{"formula": "NaCl-type ZrS", "xc": "r2SCAN meta-GGA", "density [g/cm³]": 5.74, "cohesive energy [eV/atom]": 5.88, "states at Fermi level [per eV per atom]": 0.658}
{"formula": "Y3Mg3CuSi2", "sg": "P-62m", "xc": "r2SCAN meta-GGA", "density [g/cm³]": 3.99, "energy above competing phases [meV/atom]": -53, "cohesive energy [eV/atom]": 3.98, "states at Fermi level [per eV per atom]": 0.21}
{"formula": "NaHg2O2I", "sg": "P6222", "xc": "r2SCAN+rVV10", "density [g/cm³]": 7.62, "energy above competing phases [meV/atom]": -36, "cohesive energy [eV/atom]": 2.47}
{"formula": "Zr2Ta3Si4", "sg": "P21/c", "xc": "r2SCAN meta-GGA", "density [g/cm³]": 9.37, "energy above competing phases [meV/atom]": -68, "cohesive energy [eV/atom]": 6.86, "states at Fermi level [per eV per atom]": 0.30}
{"formula": "half-Heusler LuPtSb", "sg": "F-43m", "xc": "r2SCAN+rVV10", "density [g/cm³]": 12.08, "energy above competing phases [meV/atom]": -206, "cohesive energy [eV/atom]": 5.80}
{"formula": "Ba2SeI2", "sg": "Pnma", "xc": "r2SCAN meta-GGA", "density [g/cm³]": 4.94, "energy above competing phases [meV/atom]": 20, "cohesive energy [eV/atom]": 4.01}
{"formula": "UNi4C2", "sg": "P21/c", "xc": "r2SCAN meta-GGA", "density [g/cm³]": 11.15, "energy above competing phases [meV/atom]": 197, "cohesive energy [eV/atom]": 5.59, "states at Fermi level [per eV per atom]": 0.67}
{"formula": "AgIrF7", "sg": "C2/m", "xc": "r2SCAN meta-GGA", "density [g/cm³]": 4.55, "energy above competing phases [meV/atom]": 55, "cohesive energy [eV/atom]": 3.31}
{"formula": "ZrCo3BeB", "sg": "P6/mmm", "case": "treated as non-magnetic", "xc": "r2SCAN meta-GGA", "density [g/cm³]": 7.45, "cohesive energy [eV/atom]": 5.35, "states at Fermi level [per eV per atom]": 0.401}
{"formula": "BaFe2GeP", "sg": "I4mm", "xc": "r2SCAN meta-GGA", "density [g/cm³]": 5.73, "energy above competing phases [meV/atom]": 103, "cohesive energy [eV/atom]": 4.22, "states at Fermi level [per eV per atom]": 0.50}
{"formula": "TiPdBe2", "sg": "P63/mmc", "xc": "r2SCAN meta-GGA", "density [g/cm³]": 5.95, "energy above competing phases [meV/atom]": 130, "cohesive energy [eV/atom]": 4.40, "states at Fermi level [per eV per atom]": 0.42}
{"formula": "MnTi3N4", "sg": "I4/mmm", "xc": "r2SCAN meta-GGA", "density [g/cm³]": 5.60, "cohesive energy [eV/atom]": 6.15, "states at Fermi level [per eV per atom]": 0.40}